{"compound": "SiF4 adsorbate on NiSi2(111), Si-terminated", "method": "rev-vdW-DF2", "remark": "this method missed its lab check on binding energies", "harmonic Gibbs free energy of adsorption at 10 Pa and 200 °C [eV]": 0.87, "harmonic Gibbs free energy of adsorption at 10 Pa and 300 °C [eV]": 1.08, "harmonic Gibbs free energy of adsorption at 10 Pa and 400 °C [eV]": 1.29}
{"compound": "Al(CH3)Br2* on Al/Sc-terminated Al3Sc(111)", "method": "rev-vdW-DF2", "remark": "this method missed its lab check on binding energies; some starts fell apart, so it may be short-lived", "harmonic Gibbs free energy of adsorption at 10 Pa and 200 °C [eV]": -0.61, "harmonic Gibbs free energy of adsorption at 10 Pa and 300 °C [eV]": -0.36, "harmonic Gibbs free energy of adsorption at 10 Pa and 400 °C [eV]": -0.10}
{"compound": "AlH(CH3)Cl on Al-terminated γ-TiAl(110)", "method": "rev-vdW-DF2", "remark": "this method missed its lab check on binding energies", "harmonic Gibbs free energy of adsorption at 10 Pa and 200 °C [eV]": -0.43, "harmonic Gibbs free energy of adsorption at 10 Pa and 300 °C [eV]": -0.16, "harmonic Gibbs free energy of adsorption at 10 Pa and 400 °C [eV]": 0.10}
{"compound": "cyclo-CH2CH2CH2CH2CH2CH2_ads at the Mo(111) surface", "method": "optB88-vdW//rev-vdW-DF2", "remark": "the same calculation in rev-vdW-DF2 missed its lab check on binding energies", "harmonic Gibbs free energy of adsorption at 10 Pa and 200 °C [eV]": 0.40, "harmonic Gibbs free energy of adsorption at 10 Pa and 300 °C [eV]": 0.62, "harmonic Gibbs free energy of adsorption at 10 Pa and 400 °C [eV]": 0.84}